Calculated properties

Y2Si2O7 (space group P21/m) | r²SCAN shifted to the HSE06 gap | long-wavelength refractive index 1.72 | clamped-ion dielectric permittivity ε(∞) 2.96 | n at 589 nm 1.74 | birefringence in the long-wavelength limit 0.009 | refractive-index anisotropy at 589 nm 0.009 | reciprocal dispersive power 63; vs expt.: Y2Si2O7 (phase not stated): refractive index = 1.738 (at 589 nm, middle principal value)
NaPuBr4 (space group C2/m) | r²SCAN+rVV10 shifted to the HSE06 gap | long-wavelength refractive index 1.76 | clamped-ion dielectric permittivity ε(∞) 3.09 | n at 589 nm 1.79 | birefringence in the long-wavelength limit 0.070 | refractive-index anisotropy at 589 nm 0.077 | reciprocal dispersive power 38
SrCl2·2H2O (space group C2/c, no. 15) | r²SCAN+rVV10 shifted to the HSE06 gap | long-wavelength refractive index 1.66 | clamped-ion dielectric permittivity ε(∞) 2.77 | n at 589 nm 1.68 | birefringence in the long-wavelength limit 0.048 | refractive-index anisotropy at 589 nm 0.050 | reciprocal dispersive power 55; vs expt.: refractive index = 1.594 (at 589 nm)
CaZnTi2O6 (space group C2/c, no. 15) | r²SCAN shifted to the HSE06 gap | long-wavelength refractive index 1.92 | clamped-ion dielectric permittivity ε(∞) 3.69 | n at 589 nm 1.96 | birefringence in the long-wavelength limit 0.040 | refractive-index anisotropy at 589 nm 0.042 | reciprocal dispersive power 32
C17H17NO4Zn (space group C2, no. 5) | r²SCAN+rVV10 shifted to the HSE06 gap | long-wavelength refractive index 1.68 | clamped-ion dielectric permittivity ε(∞) 2.81 | n at 589 nm 1.71 | birefringence in the long-wavelength limit 0.188 | refractive-index anisotropy at 589 nm 0.206 | reciprocal dispersive power 34
Cs2PbI4 (space group C2/m, no. 12) | r²SCAN shifted to the HSE06 gap with spin–orbit coupling | long-wavelength refractive index 2.11 | clamped-ion dielectric permittivity ε(∞) 4.45 | n at 589 nm 2.28 | birefringence in the long-wavelength limit 0.081 | refractive-index anisotropy at 589 nm 0.125 | direct absorption edge (α = 1 μm⁻¹) 2.68 eV
FrAl2F7 (space group P2/m, no. 10) | r²SCAN shifted to the HSE06 gap with spin–orbit coupling | long-wavelength refractive index 1.43 | clamped-ion dielectric permittivity ε(∞) 2.04 | n at 589 nm 1.43 | birefringence in the long-wavelength limit 0.022 | refractive-index anisotropy at 589 nm 0.023 | reciprocal dispersive power 100
orthorhombic BaSi2 (space group Pnma, no. 62) | r²SCAN shifted to the HSE06 gap | long-wavelength refractive index 3.38 | clamped-ion dielectric permittivity ε(∞) 11.5 | n at 589 nm 4.21 | birefringence in the long-wavelength limit 0.041 | refractive-index anisotropy at 589 nm 0.745 | direct absorption edge (α = 1 μm⁻¹) 1.43 eV